Calculations on GaVO4 (Pmc21) with GGA-PBE yield a calculated bandgap energy of 1.36 eV. Calculations on Ga₂In₂As₃Sb (No. 6) ((001) biaxial strain, ε∥ = +3%, ε⊥ = 0) with PET-MAD-S 1.6 (machine-learned potential) yield an energy relative to the unstrained structure of 18.17 meV atom⁻¹ and an average in-plane stress (σxx + σyy)/2 (tensile > 0) of 3.398 GPa. With GGA-PBEsol, we obtain for GeBiInSe₄ (No. 119) a volume of 25.3 A^3/atom. Calculations on Pb2HfSnO6 (P4/mmm) (at 5 GPa) with SevenNet-0 (machine-learned potential) yield a lowest zone-center optical phonon frequency (negative if imaginary) of -104.7 cm^-1.